Computed values

LiIrAl2 (No. 225), r2SCAN-optimized geometry by PBEsol + Boltzmann transport with a constant mean free path (remark: not checked against measurements) => transverse orbital magnetoresistance Δρ/ρ (averaged over three axes, with field times mean free path at 100 T nm) 0.42 %, transverse orbital magnetoresistance Δρ/ρ (averaged over three axes, with field times mean free path at 1000 T nm) 16 %, longitudinal orbital magnetoresistance Δρ/ρ (averaged over three axes, with field times mean free path at 100 T nm) 0.29 %, longitudinal orbital magnetoresistance Δρ/ρ (averaged over three axes, with field times mean free path at 1000 T nm) 11 %